DFT results

| Crystal | Space group | Case | Functional | Result |
|---|---|---|---|---|
| In3GaPSb3 | Pm | on the lattice of In3GaAsSb3 | r2SCAN | mean distance to the closest neighbouring atom 2.646 Å; ⟨d_NN⟩ (P site, 4-fold coordination) 2.587 Å |
| K2CuC2O6 | Fdd2, orthorhombic | at 6 GPa | AM05 | calculated energy gap 0.64 eV |
| Si5Ge6C | P3m1, trigonal | - | MS2 | reflectance (589 nm) 36.41 %; n at 589 nm 4.011; extinction coefficient k at 589 nm 0.346; n at 193 nm 1.134; extinction coefficient k at 193 nm 2.842 |
| Sc3YN2 | P63/mmc, hexagonal | +2.4% biaxial strain in the (0001) plane, other dimensions held | PET-MAD-S 1.6 (machine-learned potential) | E_strained − E_unstrained 14.51 meV/atom; half-trace of the in-plane stress tensor (compression negative) 5.550 GPa |